We ran r2SCAN on LiGe$_2$N$_3$ in Cmc2$_1$ and found that its mass density is 4.86 g/cm3, its formation energy ΔE$_{cp}$ relative to the most competing phases is -120 meV atom⁻¹ and its E$_{coh}$ per atom is 4.40 eV/atom.